Simulation summary

PBEsol run on Si: silicon with 2 B added and 1 Si removed, structure f05052 finished: E − E_start = -0.23 eV